Simulation summary

1. Si(100)-p(2×2) with tilted dimers and no adsorbates, reaction HfCl3* → HfCl2* + Cl* (further dissociation; following HfCl4 → HfCl3* + Cl*; the grafted Hf is bonded to two Si of the surface), 1.18 nm² surface cell: r²SCAN+rVV10 (remark: not checked against measurements; no saddle was found) Ea (relative to the path's starting point) 0.00 eV
2. α-quartz SiO₂(0001) surface with 9.7 F atoms/nm², etch step (*O)SiF3 + COF2(g) → *OCOF + SiF4(g) (COF2 breaking the last Si-O back bond; once the site has reacted with 1 HF), 1.44 nm² surface cell: rev-vdW-DF2//r²SCAN+rVV10 (remark: r2SCAN+rVV10 missed its lab check on barriers) intrinsic activation barrier (referenced to the adsorbed reactants) 2.60 eV, transition state energy ETS referenced to the free reactants 2.39 eV, activation energy of the reverse reaction starting from the adsorbed products 2.87 eV, overall activation barrier including desorption (largest uphill energy difference from any state to a later one) 2.60 eV